Simulation summary

compound	symmetry	system	functional	remark	result
Ni4Al	Imma, no. 74	-	HSE06	-	density of states within about 0.2 eV of the Fermi level 0.326 states/eV per atom; spin polarisation near the Fermi level -19.23 %; largest spin moment on one atom 0.757 μB
InAu2Sb (110)	P4/mmm, no. 123	8.4-Å-thick slab	HSE06	doubtful: it includes the strain energy of another functional's geometry	surface energy 0.34 J/m²
LaRhAl2	Cmcm, no. 63	-	MACE-MPA-0 (machine-learned potential)	-	formation energy -0.79 eV per atom
Li2TlSbBr6	R-3, no. 148	-	HSE06	-	calculated widest gap near the Fermi level 3.136 eV; calculated gap between filled and empty levels 3.136 eV
InCoF6	R-3, no. 148	-	LDA	-	density of states within about 0.4 eV of the Fermi level 0.564 states/eV per atom; spin polarisation near the Fermi level -79.62 %; largest spin moment on one atom 3.036 μB
Fr2PdH6	Fm-3m	(110) surface, 6.4 Å film	MS1	-	electron affinity 0.92 eV
tetragonal LaVO4	I4_1/amd, no. 141	Pd incorporated on the vanadium sublattice (Pd_V), 1 out of 6	WC	-	net spin moment of the cell 1 μB; largest spin moment on one atom 0.367 μB
CaHgBr2 (11-20)	R-3m, no. 166	14.5-Å-thick slab	PBEsol	-	ionization potential 4.80 eV
Cu6Zn5Al (010)	Cmmm, no. 65	12.6-Å-thick slab	HSE12s	doubtful: it includes the strain energy of another functional's geometry	surface energy 1.18 J/m²
Nb2IrPd	P4/mmm, no. 123	-	PET-MAD-S 1.6 (machine-learned potential)	without LO-TO splitting	highest zone-center phonon frequency 237 cm⁻¹
Ca2Zn2As3	P-1	neutral Ca vacancy (6-fold site), 28-atom cell, from the pure elements	r2SCAN	-	formation energy 3.87 eV
Nb3MoAl2C2	P3m1	Cr substituting for Nb (site 1 of 3), 1 in 12	N12	-	density of states within about 0.4 eV of the Fermi level 0.448 states/eV per atom